Simulation summary

LiGeF5 [C2/c], (110) surface by r2SCAN -> CO adsorption energy with the functional used in this calculation -0.226 eV, intramolecular bond distance in adsorbed CO 1.123 angstrom
orthorhombic Pt3Sn2Sb4 (platinum tin antimonide) [Pbca] by r2SCAN -> volume 23.1 Å3/atom
β-AgVO3 [Cm] by an optimally tuned hybrid (PBE-based, with a spin-orbit correction) -> calculated band gap indirectness (E_dir − E_g) from the optimally tuned hybrid 0.02 eV
hexagonal Nb2Co12P7 (niobium cobalt phosphide) [P-6], (12-31) facet by r2SCAN -> surface formation energy 1.96 J/m^2
tetragonal In3GaSb4 (indium gallium antimonide) [I-42m] by r2SCAN with spin-orbit coupling -> electronic band gap (r2SCAN meta-GGA, SOC included) 0.00 eV
La3Sn [Pm-3m], (111) surface by r2SCAN -> work function 3.09 eV
monoclinic Fe1 Li1 O10 Si4 [P2/c] by r2SCAN+U -> crystal density 2.50 g/cm3, decomposition energy (negative if stable) 27 meV per atom
ZrSi29N40 [Pm] by r2SCAN -> volume 10.6 Å3/atom
hexagonal H1 Se2 V1 [P63/mmc] by r2SCAN+rVV10 -> volume 15.1 Å3/atom
InVO4 [Cmcm] by r2SCAN -> incompressibility 87 GPa [experimental value: bulk modulus = 69 GPa (CrVO4-type)]
tetragonal BeSnSb2 (beryllium tin antimonide) [I-42d], (110) facet by r2SCAN+rVV10 -> VBM depth below vacuum 4.73 eV
orthorhombic AgMgGaTe3 (silver magnesium gallium telluride) [C2221] by r2SCAN+rVV10 -> calculated VBM–CBM gap 1.33 eV
trigonal F6 Hg3 S2 Si1 [P-3m1] by HSE06 -> calculated VBM–CBM gap 4.39 eV
triclinic AgTiF6 (silver titanium fluoride) [P-1] by HSE06 -> calculated lowest direct bandgap 2.98 eV
Ruddlesden-Popper Ba2ZrO4 [I4/mmm] by r2SCAN -> ε_∞ (r2SCAN) 4.15
orthorhombic F1 O13 Ru4 Y4 [Imm2] by r2SCAN -> volume 12.0 Å3/atom